{"compound": "monoclinic AgRh3Ni4Pt", "space_group": "Cm", "method": "r2SCAN+rVV10", "remark": "doubtful: it includes the strain energy of another functional's geometry", "energy of mixing from AgRh3Pt5 and AgRh3Ni5 in the Fmm2 structure [meV/atom]": -17.19}